DFT results

CoFe, (010) slab, t_film ≈ 10 Å, surface ∥ parent {110}_cubic, outermost Fe → Mn; GGA-PBEsol; electron work function 4.95 eV
TiNbN2 (I41/amd), (001) surface, 8.6 Å film; GGA-PBE; electron work function 2.75 eV
Ti₂Mo₂CN₃ (Imm2), (1 0 0) surface plane, film thickness 5.7 Å; LDA; electron work function 4.16 eV
WNbO₄ (Cmmm), (0 1 0) surface plane, film thickness 3.5 Å; GGA-PBEsol; electron work function 5.13 eV